r²SCAN+rVV10 predicts that a Cl atom (bonded to Si; one of 2 alike) of intact adsorbed SiHCl3 on clean AlN(10-10) surface (coverage 1.08 per nm²) (remark: partly dissociated, with a bond stretched by over 18%; at best metastable, as a reacted form is lower) has a d_Cl-Si of 2.04 angstrom and a z coordinate relative to the highest non-hydrogen atom of the slab without adsorbate of 3.0 angstrom.